Calculated properties

| compound | system | theory | result |
|---|---|---|---|
| IrH(PF3)4* on P-precovered Ir(111), 5.0 P nm⁻² | 1.61 nm² of surface per periodic cell | rev-vdW-DF2 | sum of net atomic Bader charges over the adsorbate -0.06 e; work function shift upon adsorption -0.01 eV; maximum harmonic vibrational wavenumber of the adsorbate 2063 cm-1 |
| CH3CH(CH2)NC(CH3)O/Co(0001) | - | rev-vdW-DF2 | sum of net atomic Bader charges over the adsorbate -0.88 e; adsorption-induced work function change at a coverage of one adsorbate per 0.85 nm² -1.38 eV; maximum harmonic vibrational wavenumber of the adsorbate 3064 cm-1 |